orthorhombic Ti5Pd (#65); DFT (r2SCAN); longest distance from Pd to its first shell of neighbours: 2.737 Å
orthorhombic V5Pd (#65); DFT (r2SCAN); longest distance from Pd to its first shell of neighbours: 3.000 Å
PtPdSe4 (P21/c), +1.5% biaxial strain in the (001) plane; r²SCAN+rVV10; longest distance from Pd to its first shell of neighbours: 2.467 Å; strain normal to the (001) plane: -2.217 %
Sr3PdAs4 (Immm), +2.4% biaxial strain in the (001) plane; DFT (r2SCAN); longest distance from Pd to its first shell of neighbours: 2.520 Å; strain normal to the (001) plane: -1.869 %
monoclinic PdSe2 (#14), +1% biaxial strain in the (001) plane; rVV10; longest distance from Pd to its first shell of neighbours: 2.533 Å; strain normal to the (001) plane: -0.992 %
orthorhombic ordered K0.5Rb1.5PdH2 (#38); hybrid DFT (HSE06); longest distance from Pd to its first shell of neighbours: 1.710 Å
orthorhombic PdSbAs (#31), -0.8% biaxial strain in the (001) plane; DFT (r2SCAN); longest distance from Pd to its first shell of neighbours: 2.656 Å; strain normal to the (001) plane: 0.513 %
orthorhombic ZrPd3Au2 (#65), +1% biaxial strain in the (001) plane; DFT (r2SCAN); longest distance from Pd to its first shell of neighbours: 3.001 Å; strain normal to the (001) plane: -1.182 %